DFT results

## indium phosphide (InP) [No. 216], in biaxial tension in (111), equal strains in the plane, free along its normal
r2SCAN results
lowest phonon frequency at 16% biaxial strain (small-supercell wavevectors, translational modes excluded, negative if imaginary): 1.39 THz

## freestanding (-111)-oriented monoclinic ZrO$_{2}$ (P21/c) thin film with a thickness of 5 cation layers, with 1 NH3 taken up on each face per 44 Å² cell
LDA on r2SCAN+rVV10 geometries results
remark: not checked against measurements; sensitive to the arrangement of H
absolute vacuum-level difference between the two surfaces: 0.00 eV